First-principles data

r2SCAN gives diffusion of interstitial Ar in SnO2 [#136] (rutile, neutral) a migration energy along [0 0 1] of 0.24 eV and an upper bound on the 3D migration barrier of 2.17 eV.